At the r2SCAN+rVV10 level, amorphous Te-S-Ge (20 at.% S and 9 at.% Ge, balance Te) (remark: a learned potential made the glass; the alloy has partly unmixed) shows a harmonic cV at 100 K of 0.183 J/g·K, a harmonic cV at 150 K of 0.207 J/g·K, a harmonic cV at 200 K of 0.219 J/g·K, a harmonic cV at 250 K of 0.226 J/g·K, a harmonic cV at 300 K of 0.230 J/g·K and a harmonic cV at 400 K of 0.234 J/g·K.

According to r²SCAN, amorphous Fe-B-Mo (18 at.% B and 12 at.% Mo, balance Fe) (remark: a learned potential made the glass) has a harmonic cV at 100 K of 0.213 J/g·K, a harmonic cV at 150 K of 0.303 J/g·K, a harmonic cV at 200 K of 0.357 J/g·K, a harmonic cV at 250 K of 0.390 J/g·K, a harmonic cV at 300 K of 0.412 J/g·K and a harmonic cV at 400 K of 0.436 J/g·K.